Formula; Space group; Case; Functional; Remark; Result
InGaZnO4; P2/m; interstitial N, Ga and Zn ordered in rows, charge +2, spin 1/2, about Cs symmetry, nucleus: Ga with 5 O at 1.83 to 2.09 Å, 2.47 Å from the atom with the most spin; DD-PBE0 on HSE06 geometries; -; Voronoi atomic spin population ρ -0.001 electrons
α-quartz SiO2(0001) with a geminal silanol density of 9.7 nm⁻²; -; etch step (*O)2SiF2 + H2O(g) + H2O(g) → (*O)SiF2(OH) + *OH + H2O(g) (H2O breaking the Si-O back bond, with a second H2O as the proton's relay), simulation box with 1.44 nm² in-plane area; rev-vdW-DF2//r2SCAN+rVV10; r2SCAN+rVV10 missed its lab check on barriers; "intrinsic activation barrier (referenced to the adsorbed reactants) 1.36 eV; transition-state energy relative to the separated reactants 0.19 eV; E(TS) − E(adsorbed products) 0.70 eV"